DFT results

Crystal; Case; Method; Remark; Tensile surface stress along the 7.13 Å in-plane lattice vector (compression negative) [N/m]; τ⊥ (surface stress normal to the 7.13 Å cell edge, tension positive) [N/m]; Magnitude of the shear component of the surface stress along the 7.13 Å axis [N/m]
a free-standing (101) film of 4 cation layers cut from tetragonal (P42/nmc) HfO2; indexed on a 3.6 × 3.6 × 5.2 Å cell, bare; r2SCAN+rVV10; not checked against measurements; 6.10; 5.34; 0.02